Simulation summary

Q: What does r2SCAN with HSE06 band edges + a polaron self-interaction correction give for Ti_{In} in zinc indium gallium oxide ZnInGaO4 in R3m (remark: such peaks were too low in GaN; this method missed its lab check on levels)?
A: The emission peak if radiative (hole capture at charge 0) is 2.07 eV.

Q: What does ωB97M-V with measured sublimation enthalpies give for the reaction Ru(C2H5)Cp(CO)2(g) + 7 O2(g) → Ru(s) + 7 CO2(g) + 2 CO(g) + 5 H2(g) (remark: this method missed its lab check)?
A: The reaction enthalpy at 298 K is -28.21 eV.

Q: What does RPBE give for the rhodium (100) surface?
A: The work function is 4.90 eV.

Task: estimate the ωB97M-V//r2SCAN+rVV10 result for the ligand transfer F* + Hhfac → hfac* + HF, which hands hfac to a top Y atom (originally bonded to 8 F) on YF3(010) (1.66 nm² cell) (remark: not checked against measurements).
Answer: adsorption energy before reaction (negative if bound) -1.28 eV, reaction energy (from the separated reactants to the adsorbed products, before desorption) -0.62 eV and reaction energy (from the separated reactants to the separated products, in the surface's lowest form found) -0.35 eV

Q: What does HSE06-D3//r2SCAN+rVV10 give for the AlCl3/Cu2O(111) adsorption system with a bare substrate (molecularly adsorbed at 0.81 per nm²) (remark: not checked against measurements; distant slab atoms move, so it may depend on the cell's size; counts from the monomer, though the vapour can be largely dimers; the surface is metastable, as it has a lower form)?
A: The adsorption energy (negative if bound) is -3.93 eV.

Task: estimate the ωB97X-D3(BJ) result for gaseous tBuI⁻ (doublet, in loosely held pieces, anion of: tert-butyl iodide).
Answer: zero-point energy 3.193 eV

Q: What does PBE0-D3(BJ) on r2SCAN+rVV10 geometries give for one H2O molecule in hydrogenated amorphous silicon nitride (SiN:H) with 20% H (modelled as Si44N62H26) (at one cell's bottleneck, centred 0.76 Å from the nearest atom of the undisturbed glass, closest contact H to H 1.76 Å) (remark: not checked against measurements; the glass is a bond-switching model; for the intact gas, which may also react with the glass; the gas reacts beyond the saddle)?
A: The barrier to permeation (highest point of the easiest path through the glass, relative to the free gas) is 2.57 eV and the barrier to diffusion (highest point of the easiest path through the glass, relative to the lowest site) is 3.43 eV.

Q: What does r2SCAN+rVV10//rev-vdW-DF2 give for the reaction Mo(C2H5)F3* → MoF3* + C2H5* on Mo(110) (remark: this method puts whole depositions too far uphill)?
A: The reaction energy (each species adsorbed separately) is -0.28 eV.